DFT results

Q: What does transition-state theory on HSE06-D3(BJ)//r²SCAN+rVV10 give for (cyclopentadienyl)tris(dimethylamido)hafnium adsorbed on a full inhibitor layer of hexanethiol (bound by HexSH + OH* → C6H13S* + H2O; 4.2 per nm²), less one molecule per cell, on a-HfO$_{2}$ slab with 6.7 surface OH per nm² (1.19 nm² periodic slab, gas held at 10 Pa) (remark: not checked against measurements; one patch of a glass that a learned potential made; the reference layer relaxed to a lower form; with estimated vibrations)?
A: The log10 of the equilibrium fractional coverage by the intact molecule, ignoring reactions (250 °C) is -7.1.

Q: What does ωB97M-V/C-PCM//B3LYP-D4 give for the aqueous cleavage of the Al-O bond of [Al(OH)3-OSi(OH)3]⁻ (a cluster model of a silicate of Al) by H2O2 (keeping its O-O bond) (pathway other than the lowest located, new ligand first coordinates at the metal center, 3 additional waters treated explicitly, 1 molar etchant) (remark: this method missed its lab check; the metal has fewer neighbors than in many solids, so may react far more easily than its film; the metal may hold too few waters; ωB97M-V's barriers on metals are below measured ones; forms with a further bridge, which can be much lower, were left out)?
A: The Gibbs energy barrier at 25 °C (largest rise from the reactants or any minimum reached first) is 98.1 kJ/mol.

Task: estimate the r²SCAN+rVV10 result for an N atom (bonded to 2 C, and to 2 Mo of the surface) of intact adsorbed imidazole on Mo(110), with half a layer of O in threefold hollows (2×1) (coverage 0.89 per nm²) (remark: at best metastable, as a reacted form is lower).
Answer: shortest bond length N-C 1.34 Å, longest bond length N-C 1.39 Å, shortest bond length N-Mo (to the surface) 2.30 Å, longest bond length N-Mo (to the surface) 2.50 Å and height above the adsorbate-free surface's top heavy atom 1.0 Å

Task: estimate the optB88-vdW//rev-vdW-DF2 result for amidine formation on Ni(111) via Me-amd(ad) + CH$_{3}$CH$_{2}$OH(ad) → HMe-amd(ad) + CH$_{3}$CH$_{2}$O(ad) (HMe-amd: N,N'-dimethylacetamidine, Me-amd: N,N'-dimethylacetamidinate) (remark: not checked against measurements).
Answer: reaction energy (each species adsorbed separately) -0.32 eV

Q: What does r²SCAN on HSE06 geometries give for the aluminum–fluorine complex ($\mathrm{Al_{Si}}$–$\mathrm{F_{i}}$) in alpha-quartz SiO$_{2}$ (charge -1, spin 1/2, about C1 symmetry, nucleus: Si with 4 O at 1.59 to 1.62 Å, 3.14 Å from the atom with the most spin) (remark: the isotropic part lacks core polarization)?
A: The isotropic ²⁹Si hyperfine coupling a is 0.64 MHz and the axial ²⁹Si hyperfine coupling b (A∥ = a + 2b) is -0.51 MHz.

Q: What does r²SCAN ΔSCF give for O on N's site next to a vacancy of B in h-BN in P63/mmc (at the measured lattice, charge -2, atom: N with 3 B at 1.43 to 1.65 Å, 1.8 Å from the defect) (remark: such values missed their lab check)?
A: The core-level N 1s binding-energy shift (relative to the perfect crystal) is -3.14 eV, the initial-state part of the N 1s shift (relative to the perfect crystal) is -2.98 eV and the final-state (screening) part of the N 1s shift (relative to the perfect crystal) is -0.16 eV.

Task: estimate the DFT-PBEsol result for the (9 9 -2) surface of W in Im$\bar{3}$m (miscut from (110), without reconstruction) (remark: not checked against measurements).
Answer: surface energy 3.8 J/m²

Task: estimate the r²SCAN + T-matrix and Boltzmann transport result for Mo on Ga's site in zinc-blende GaP in F-43m (charge -1, no free-carrier scattering, 1e20 defects/cm³) (remark: this method missed its lab check on dopants that give free carriers).
Answer: mean phonon-defect scattering rate from the mass change alone (0.5 THz) 0.0013 ns⁻¹, mean phonon-defect scattering rate from the mass change alone (1 THz) 0.025 ns⁻¹, mean phonon-defect scattering rate from the mass change alone (1.5 THz) 0.18 ns⁻¹, mean phonon-defect scattering rate from the mass change alone (2 THz) 1.0 ns⁻¹ and mean phonon-defect scattering rate from the mass change alone (3 THz) 14 ns⁻¹